DFT results

HSE06 on r2SCAN geometries gives an O atom (bonded to 3 In; to 4 In without the defect; 3.43 Å from the defect) at interstitial H (charge -1; as a hydroxyl; nearest metals In at 2.5 Å, In at 2.5 Å, In at 2.7 Å, Zn at 2.8 Å and In at 2.9 Å) in amorphous InZnO_x (In/Zn = 1/1) (remark: such values missed their lab check; a learned potential made the glass; it may ionize in a larger cell; metals trap two of the electrons, and in HSE06 such forms are almost never as stable as charge +1) a ¹⁷O C_Q of 4.20 MHz.
HSE06 on r2SCAN geometries predicts that an O atom (bonded to 3 Ga at 1.84 to 1.87 Å) in amorphous InGaO_x (In/Ga = 1/5) (defect-free, melt-quenched sample 6) (remark: such values missed their lab check; a learned potential made the glass) has a ¹⁷O C_Q of 5.01 MHz.
LAK on r2SCAN geometries gives an O atom (bonded to 1 In and 2 Ga; 2.64 Å from the defect) at interstitial H (charge -1; as H on metal; nearest metals Zn at 1.6 Å, Ga at 1.9 Å, Ga at 2.7 Å, Zn at 2.7 Å and Zn at 3.6 Å) in amorphous indium gallium zinc oxide with an atomic ratio of In:Ga:Zn = 1:3:2 (remark: such values missed their lab check; a learned potential made the glass; usually not the lowest form at this charge) a ¹⁷O C_Q of 3.52 MHz.
LAK on r2SCAN geometries predicts that an O atom (bonded to 2 In, 1 Ga and 1 Zn; 3.18 Å from the defect) at an O vacancy (charge +2; the missing O was bonded to 2 In and 2 Ga; nearest metals In at 2.2 Å, Ga at 2.3 Å, Ga at 2.4 Å, In at 2.7 Å and Ga at 3.3 Å) in amorphous-phase InGaZnO4 (remark: such values missed their lab check; a learned potential made the glass) has a ¹⁷O C_Q of 2.00 MHz.
r²SCAN gives an O atom (bonded to 2 In and 2 Ga; 2.56 Å from the defect) at an O vacancy holding one H (charge -1; as H on metal; the missing O was bonded to 3 In and 1 Ga; nearest metals In at 1.9 Å, In at 2.0 Å, Ga at 2.1 Å, In at 2.7 Å and Ga at 3.7 Å) in amorphous InGaO_x (In/Ga = 3/1) (remark: such values missed their lab check; a learned potential made the glass; it may ionize in a larger cell; metals trap two of the electrons, and in HSE06 such forms are almost never as stable as charge +1) a ¹⁷O C_Q of 1.96 MHz and an asymmetry parameter of the nuclear quadrupole interaction of 0.76.
HSE06 on r2SCAN geometries predicts that an O atom (bonded to 2 In and 1 Ga; 3.61 Å from the defect) at an O vacancy holding one H (charge +1; as H on metal; the missing O was bonded to 3 In; nearest metals In at 1.9 Å, In at 2.1 Å, In at 2.3 Å, In at 3.1 Å and Ga at 3.3 Å) in amorphous indium gallium zinc oxide with an atomic ratio of In:Ga:Zn = 2:1:1 (remark: such values missed their lab check; a learned potential made the glass) has a ¹⁷O C_Q of 5.85 MHz.
HSE06 on r2SCAN geometries predicts that an O atom (bonded to 1 In and 2 Ga at 1.83 to 2.09 Å) (the higher in coupling of 2 such) in amorphous InGaO_x (In/Ga = 1/2) (defect-free, melt-quenched sample 5) (remark: such values missed their lab check; a learned potential made the glass) has a ¹⁷O C_Q of 5.57 MHz.
LAK on r2SCAN geometries gives an O atom (bonded to 2 Ga and 1 Zn; 3.74 Å from the defect) at interstitial H (charge -1; as a hydroxyl; nearest metals Zn at 2.4 Å, Zn at 2.4 Å, Zn at 2.6 Å, Zn at 2.7 Å and Zn at 3.2 Å) in amorphous Ga-Zn oxide (Ga:Zn = 1:1) (remark: such values missed their lab check; a learned potential made the glass; metals trap two of the electrons; includes a lasting rearrangement of the glass) a ¹⁷O C_Q of 4.59 MHz.